DFT results

1. BiNaTe2 (P4/mmm): r2SCAN meta-GGA volume 32 Å³/atom